DFT results

## Fr2TaOCl5 (I4mm), (100) surface, 3.5 Å film
HSE06 results
mean nearest-neighbour distance: 2.540 Å
z_max − z_min of the slab's atomic positions: 3.400 Å
minimum atomic pair distance r_min: 1.727 Å

## ScAg2ZnF7 (Imm2), In substituting for Zn, 1 in 4
PBEsol results
average bond length at the dopant site (6 nearest neighbors): 2.086 Å
relative change in volume per atom: 0.153 %

## MoTa (P4mm)
r2SCAN results
a-axis length: 3.203 Å
c: 9.759 Å
calculated density: 13.78 g/cc
mean nearest-neighbour distance: 2.755 Å
minimum atomic pair distance r_min: 2.720 Å

## AuCo2Sn (Pmmm), neutral Sn-on-Au antisite defect, under +1% of biaxial strain in the (100) plane ({110} on the underlying tetragonal axes), 32-atom cell
PBEsol+DMFT results
highest long-lived on-site d-electron moment in the paramagnetic (PM) phase: 0.502 μB
instantaneous d-shell moment (maximum over sites): 1.470 μB

## FeMn (P-3m1)
MEAM (force field) results
mixing enthalpy (reference states: Fe and Mn, both in space group P6/mmm): -88.12 meV per atom

## K3NbSe2Te2 (Fmm2)
r2SCAN results
calculated smallest direct gap: 1.541 eV

## In2SnTeO8 (Cmmm), Al substituting for Sn, 1 in 4
PET-OMat-S (machine-learned potential) results
substitution energy: -1.4 eV

## AlGaIn6N8 (Pm), neutral N-site vacancy (site 1 of 8), 32-atom cell, from the pure elements
PET-OMat-S (machine-learned potential) results
E_form: 1.7 eV

## AlCaCu2 (P6_3/mmc)
N12 results
mean density of states in a window of roughly ±0.2 eV centred on E_F: 0.451 states/eV per atom

## Ag2Au3Sr (P6/mmm), Cu substitutional on Au, 1 in 18
r2SCAN results
mean density of states in a window of roughly ±0.4 eV centred on E_F: 0.365 states/eV per atom

## MoNbSiV (Ama2)
r2SCAN results
transverse wave speed c_T in a polycrystalline solid: 3.946 km s⁻¹
Θ_D (elastic): 534.7 K

## NbNi2Ta (Imma)
MACE-MPA-0 (machine-learned potential) results
Voigt–Reuss–Hill shear modulus: 57.07 GPa
E_Hill: 152.2 GPa
maximum zone-centre phonon frequency ω_max of the modelled cell: 159.1 cm⁻¹
energy relative to the composition-weighted average of TaNi and NbNi in their P4/nmm forms: -5.794 meV per atom
ν (Hill average): 0.333
polycrystalline P-wave velocity: 4.521 km s⁻¹

## MoSiTi (P-62m)
r2SCAN-L results
mean density of states in a window of roughly ±0.2 eV centred on E_F: 0.916 states/eV per atom

## CoIr2Ru (I-4m2)
v2-sregTM results
mean density of states in a window of roughly ±0.4 eV centred on E_F: 1.245 states/eV per atom

## Cd3O4Zn (Pmn2_1), S substitutional on O (site 2 of 3), 1 in 16
r2SCAN results
a-axis length: 7.093 Å
cell parameter along the b axis: 6.097 Å
c: 5.701 Å
average bond length at the dopant site (4 nearest neighbors): 2.437 Å
relative change in volume per atom: 2.607 %

## As3GaIn4Sb2 (Cm), neutral As-site vacancy (site 3 of 3), 30-atom cell, from the pure elements
r2SCAN results
E_form: 2.7 eV

## La2Y3 (R-3m), (11-20) surface, 5.4 Å film
r2SCAN results
specific surface energy: 1.0 J/m2

## CoGaSc2 (Fm-3m)
HSE06 results
remark: not the ground state; doubtful
largest on-site spin moment: 1.837 μB

## Ge4Pt3Sr2Zn (C222), In substitutional on Ge (site 3 of 3), 1 in 12
HSE06 results
mean density of states in a window of roughly ±0.4 eV centred on E_F: 0.329 states/eV per atom

## Au2SnBi (Pmmn), (100) surface, 6.6 Å film
vdW-DF3-opt1 results
remark: doubtful: it includes the strain energy of another functional's geometry
specific surface energy: 0.8 J/m2

## In2La3Zn (P4/mmm), (110) surface, 10.6 Å film
HSE06 results
vacuum work function: 3.0 eV

## IrMo2Rh (Pmm2), neutral Mo-site vacancy (site 2 of 2), 32-atom cell, from the pure elements
optPBE-vdW results
remark: doubtful: it includes the strain energy of another functional's geometry
E_form: 2.6 eV

## BaCaP2Sn (Cmc2_1)
HSEsol results
calculated energy band gap: 1.1 eV

## Ca2LaO6Ru (Pc), Sr substitutional on Ca (6-fold site), 1 in 8
r2SCAN results
remark: not the ground state
calculated widest DOS gap near the Fermi level E_F: 1.137 eV
calculated occupied-unoccupied gap: 1.137 eV